TiNb5Fe4Pd2 (I4/mmm) by HSE06 (remark: doubtful: the cells may be in different spin or electronic states, so their differences needn't come from the stated change) => excess enthalpy over a mechanical mixture of P4/mmm Ti$_{3}$Fe$_{2}$Pd and P4/mmm Nb$_{3}$Fe$_{2}$Pd 156.0 meV atom⁻¹